Simulation summary

Compound; Space group; Functional; Lattice constant a [Å]; Lattice constant c [Å]; Mass per unit volume [g cm⁻³]; Mean nearest-neighbour distance [Å]; Shortest Ge–X distance (X in the first shell) [Å]; Maximum first-shell bond length around germanium [Å]
GeSi₆; R3m; PBEsol; 3.865; 66.22; 2.805; 2.357; 2.378; 2.400